At the HSE level, LaGaSe₂ (space group R3̄m) shows a theoretical band-gap energy of 1.40 eV.

At the HSE level, FeGa15Si8Te8 (space group C2) shows a theoretical band-gap energy of 0.64 eV.